Simulation summary

Nb2TiCN2 in P3m1, on the lattice of HfNb2CN2 | r²SCAN | calculated band gap 0.00 eV
AlLa3O6 in Cm | r²SCAN | mean distance from the Al site to its 7 nearest neighbours 2.315 Å